Computed values

DFT (PBEsol) gives a (001)-cut slab of Au$_{4}$Cu$_{2}$Zn$_{3}$ (about 12 Å thick (on the ordered crystal's own axes)) a work function φ of 4.7 eV. HSE06 hybrid DFT predicts that cubic double perovskite Cs$_{2}$KInCl$_{6}$ has a calculated band-gap energy of 5.1 eV. DD-RSH-CAM predicts that Mg at the Bi position (MgBi) (site 1 of 2) in Sr$_{2}$Bi$_{2}$O$_{5}$ (P2$_{1}$/m) (1 in 8) (remark: doubtful) has a calculated max. energy gap near E$_{F}$ of 2.183 eV. r2SCAN+rVV10 predicts that the (10-10) surface of Ru3Ir (P63/mmc) (9.3 Å film) has a work function φ of 5.1 eV. optB86b-vdW gives Mg$_{3}$AuAg$_{2}$ (P4/mmm) (remark: doubtful: it includes the strain energy of another functional's geometry) a formation energy from the elements of -0.4 eV per atom. mTASK predicts that a two-dimensional crystal of WMoS$_{3}$Se (remark: doubtful) has an ionization energy of 5.9 eV. HSE06 hybrid DFT predicts that neutral Ge on the Al site (GeAl) in Y$_{3}$NiAl$_{3}$Ge$_{2}$ (P31m) (27-atom cell) has a mean density of states in a window of roughly ±0.4 eV centred on E$_{F}$ of 0.352 states/eV per atom. DFT (PBEsol) gives VFeSb(11$\bar{2}$0) (P6$_{3}$/mmc) (4.3 Å film) (remark: doubtful) an average nearest-neighbor distance of 2.563 Å, a film thickness (nucleus to nucleus) of 3.299 Å and a minimum atomic pair distance r$_{min}$ of 2.510 Å. HSE06 hybrid DFT predicts that Cs$_{2}$KCuF$_{6}$ double perovskite has a calculated max. energy gap near E$_{F}$ of 4.317 eV, a calculated occupied-unoccupied gap of 4.186 eV and a maximum atom-resolved spin moment of 1.302 μ_B. DFT-LDA predicts that WFePt$_{2}$(100) (I4/mmm) (7.5 Å film) has a mean density of states in a window of roughly ±0.2 eV centred on E$_{F}$ of 0.896 states/eV per atom, a spin polarization near the Fermi level of -24.00 % and a maximum atom-resolved spin moment of 2.377 μ_B. rVV10 gives MnRuSe$_{2}$ (P$\bar{4}$m2) a formation energy from the elements of -0.2 eV per atom. HSE06 hybrid DFT predicts that a neutral Zr-site vacancy (VZr) in Ra$_{2}$ZrO$_{4}$ (I4/mmm) (35-atom cell, from the pure elements) (remark: doubtful: it includes the strain energy of another functional's geometry) has an E$_{form}$ of 17.1 eV. optPBE-vdW predicts that Ta$_{3}$Pt$_{4}$(110) (I4/mmm) (7.1 Å film) has a mean density of states in a window of roughly ±0.2 eV centred on E$_{F}$ of 0.625 states/eV per atom. vdW-DF3-opt1 predicts that Ag$_{4}$SnSb(110) (P4/mmm) (10.5 Å film) has a mean density of states in a window of roughly ±0.2 eV centred on E$_{F}$ of 0.302 states/eV per atom. PET-OMAD-S (machine-learned potential) predicts that MgRh$_{6}$SiAs$_{3}$ (P$\bar{6}$m2) has a formation energy from the elements of -0.7 eV per atom. HISS+SOC gives a (100)-cut slab of K$_{2}$NaNbSe$_{4}$ (about 12 Å thick (on the ordered crystal's own axes)) a calculated min. direct gap of 2.740 eV. r2SCAN meta-GGA predicts that AlBP$_{2}$(100) (Pmn2$_{1}$) (5.2 Å film) has an electron affinity of 4.8 eV. DFT-LDA gives Zr6IrBi2 (P-62m, hexagonal) a mean density of states in a window of roughly ±0.4 eV centred on E$_{F}$ of 0.867 states/eV per atom. vdW-DF2 predicts that neutral H in an interstitial position (H$_\text{i}$) in Sc$_{4}$AuSe$_{3}$ (P2/c) (32-atom cell) has a mean density of states in a window of roughly ±0.4 eV centred on E$_{F}$ of 0.585 states/eV per atom. SCAN predicts that MgGa$_{2}$SnN$_{4}$ (Pmm2) has a median of the energy distribution of optical transitions of 6.751 eV. PET-OMat-S (machine-learned potential) gives Cd$_{3}$SnSe$_{4}$ (I$\bar{4}$2m) a lowest zone-center optical phonon frequency (negative if imaginary) of 34.40 cm^-1. v2-sregTM predicts that the point defect Ni_Ir (site 2 of 2) in TiCrIr6 (P-6m2) (site fraction 1/18) has a mean density of states in a window of roughly ±0.4 eV centred on E$_{F}$ of 0.640 states/eV per atom. r2SCAN+D3(BJ) gives a neutral Sn self-interstitial (Sn$_\text{i}$) in NbSn$_{2}$S$_{6}$ (R$\bar{3}$) (36-atom cell) a mean density of states in a window of roughly ±0.4 eV centred on E$_{F}$ of 0.268 states/eV per atom. HISS predicts that Pb$_{3}$SnSe$_{2}$Te$_{2}$(010) (Cm) (11.0 Å film) has an ionization energy of 4.9 eV.